Simulation summary

trigonal barium disilicide (P-3m1, No. 164), -1.5% biaxial strain in the (11-20) plane by PBEsol => electronic density of states near the Fermi level (within about 0.2 eV) 0.390 states/eV per atom, Drude plasma energy ħω_p averaged over directions 4.206 eV, energy relative to the unstrained structure 4.022 meV atom⁻¹, ⟨σ_∥⟩ (tension positive) -1.771 GPa
monoclinic intermetallic Ta₂Li (P2₁/m, No. 11), at 15 GPa by PBEsol => softest optical mode frequency at q = 0 (negative if unstable) 70.44 cm-1
orthorhombic Ba₃BrCl₅ (Amm2, No. 38) by LDA (remark: doubtful: it includes the strain energy of another functional's geometry) => formation energy -2.7 eV atom⁻¹
triclinic KB₃S₅ (P1, No. 1), +2.4% uniaxial strain along [010] by evGW0@r²SCAN => theoretical smallest direct gap 4.734 eV